First-principles data

1. melt-quenched amorphous InGaZnO₄ (quench rate 3 K/ps), O atom (neighbours Ga at 1.82 Å (which has 4 O), Ga at 1.83 Å (4 O), Zn at 2.00 Å (4 O)), defect-free, quenched sample 7: LAK ΔSCF on r2SCAN geometries (remark: not checked against measurements; a learned potential made the glass) O 1s core-level shift (CLS) from the mean O binding energy in the pristine film 0.53 eV
2. dehydrated a-SiO₂ (strained, exposed Si sites, 1.4 free OH nm⁻²), O atom (in C4H10O3P; bonded to P; accepting an H bond from O) of reacted BuPO3H2 (split into C4H10O3P (on Si) and H (on O)), coverage 0.69 per nm²: r2SCAN ΔSCF on r2SCAN+rVV10 geometries (remark: not checked against measurements; one small patch, and a learned potential made the glass; the surface is metastable, as it has a lower form; other products may be lower) core-level O 1s binding-energy shift (relative to O bonded to P in gaseous BuPO3H2) 0.42 eV, initial-state part of the O 1s shift (relative to O bonded to P in gaseous BuPO3H2) 1.19 eV, final-state (screening) part of the O 1s shift (relative to O bonded to P in gaseous BuPO3H2) -0.77 eV
3. clean NiAl(110), O atom (bonded to N, and to Al of the surface) of intact adsorbed N2O, coverage 1.08 per nm²: r2SCAN ΔSCF on r2SCAN+rVV10 geometries (remark: not checked against measurements; at best metastable, as a reacted form is lower) ΔEB(O 1s) relative to N-bonded O in N₂O gas with the surface's pre-adsorption work function added -6.48 eV, O 1s binding-energy shift excluding final-state relaxation, relative to O bound to N in gaseous N₂O and aligned to the vacuum level by adding the adsorbate-free work function -2.05 eV, O 1s final-state shift (screening part only) vs. N-bonded O in N₂O(g), after adding the adsorbate-free surface work function -4.43 eV
4. amorphous phase of In-Ga-Zn-O with 1:3:2 cation stoichiometry, O atom (neighbours Ga at 1.93 Å (which has 4 O), Ga at 1.96 Å (4 O), Ga at 1.99 Å (4 O), In at 2.44 Å (4 O); 2.37 Å from the defect) at an O vacancy holding two H (charge 0; as two H on metals; the missing O was bonded to 2 In and 1 Ga; nearest metals In at 1.8 Å, Ga at 1.8 Å, In at 2.3 Å, Ga at 3.1 Å and Ga at 3.2 Å): r2SCAN ΔSCF (remark: not checked against measurements; a learned potential made the glass) O 1s core-level shift (CLS) from the mean O binding energy in the pristine film 0.41 eV
5. Ge(111) with an overlayer of GeO₂, O atom (bonded to 1 H at 0.97 Å and 1 Ge at 1.73 Å with an angle of 111°; 5.2 Å into the amorphous GeO2 from the interface) in a stack: PBEsol ΔSCF on HSE06 geometries (remark: atoms' shifts narrowly missed their lab check; one small model of the interface) core-level shift (CLS) of O 1s from its mean binding energy at interior sites of the amorphous GeO₂ 0.26 eV, initial-state ΔBE(O 1s) vs. mean line in the a-GeO₂ interior -0.41 eV, core-hole screening contribution to the O 1s shift with respect to the average line in the interior of the amorphous GeO₂ 0.67 eV
6. am-In₂O₃, O atom (neighbours In at 2.18 Å (which has 5 O), In at 2.19 Å (5 O), In at 2.21 Å (5 O), In at 2.24 Å (6 O); 2.32 Å from the defect) at interstitial H (charge -1; as H on metal; nearest metals In at 1.7 Å, In at 2.0 Å, In at 3.0 Å, In at 3.1 Å and In at 3.1 Å): r2SCAN ΔSCF (remark: not checked against measurements; a learned potential made the glass; usually not the lowest form at this charge; includes a lasting rearrangement of the glass; without the cell's charged background, about 0.2 eV higher per unit of positive charge) O 1s core-level shift (CLS) from the mean O binding energy in the pristine film -0.19 eV
7. o-phase HfO₂(100) on an amorphous Al₂O₃ layer, O atom (bonded to 4 Al at 1.78 to 2.03 Å; 1.5 Å into the amorphous Al2O3 from the interface) in a stack: r2SCAN ΔSCF on HSE06 geometries (remark: atoms' shifts narrowly missed their lab check; one small model of the interface; the band offset between the layers probably has the wrong sign) O 1s BE shift (vs. mean line inside orthorhombic HfO₂) 0.49 eV
8. amorphous phase of In-Ga-Zn-O with 2:1:3 cation stoichiometry, O atom (neighbours Zn at 1.86 Å (which has 3 O), In at 2.15 Å (6 O), In at 2.17 Å (6 O), In at 2.31 Å (5 O); 2.54 Å from the defect) at an O vacancy (charge 0; the missing O was bonded to 2 In, 1 Ga and 1 Zn; nearest metals Ga at 1.7 Å, In at 2.1 Å, In at 2.4 Å, Zn at 2.7 Å and Zn at 2.9 Å): HSE06 ΔSCF on r2SCAN geometries (remark: not checked against measurements; a learned potential made the glass; it may ionize in a larger cell) O 1s core-level shift (CLS) from the mean O binding energy in the pristine film 0.26 eV
9. SiO2 on Si(001) (model 2), O atom (bonded to 2 Si at 1.62 to 1.63 Å with an angle of 139°; 3.3 Å from the defect's centre; 1.6 Å into the amorphous SiO2 from the interface) at a Si dangling bond (backed by three Si, a centre of the Pb family) (charge 0; spin moment 1 μB; 1.3 Å into the Si from the interface) in a stack: r2SCAN ΔSCF on HSE06 geometries (remark: atoms' shifts narrowly missed their lab check; one small model of the interface; the mean of any spin-split line) O 1s CLS vs. the same atom with the defect absent -0.02 eV
10. zircon-type HfSiO₄, point defect N_{O}, charge -1, atom: O with 1 Si at 1.64 Å and 2 Hf at 2.06 to 2.30 Å, 2.5 Å from the defect: PBEsol ΔSCF on r2SCAN geometries (remark: such values missed their lab check) O 1s XPS chemical shift relative to the defect-free host -0.68 eV